First-principles data

Co3PtNi2 (space group C2/m) | EAM (force field) (remark: without LO-TO splitting) | highest zone-center phonon: 300 cm⁻¹
B₅P₂AsSb₂ (space group Imm2, #44) | PBEsol (remark: without LO-TO splitting) | highest zone-center phonon: 720 cm⁻¹